ωB97X-D3(BJ) run on gas-phase formation of CoCl(CO)3 and BCl2CH2CHCH2 from Co(CH2CHCH2)(CO)3 and BCl3 via ligand exchange finished: distance between the Co and C atoms of the reacting bond in the first reactant = 1.99 Å, Mayer bond order (MBO) of the reactive Co–C bond in the first reactant = 1.93, Hirshfeld partial charge on the Co atom of the first reactant = -0.02 e, B–Cl bond length (reacting bond, second reactant) = 1.74 Å, Mayer bond order of the second reactant's reacting boron–chlorine bond = 1.33, Hirshfeld atomic charge q(B) in the second reactant = 0.16 e
ωB97X-D3(BJ) run on gas-phase ligand exchange CoCp2 + Al(CH3)3 → Co(CH3)Cp + Al(CH3)2Cp finished: length of the newly formed Co–C bond in the first product = 1.98 Å, Co-C Mayer BO (bond formed, product 1) = 1.07, charge on Co in the first product from Hirshfeld population analysis = 0.34 e, new Al–C bond length in the second product = 2.26 Å, Al–C Mayer bond order in the second product (new bond) = 1.88, Hirshfeld (stockholder) charge on the second product's Al atom = 0.50 e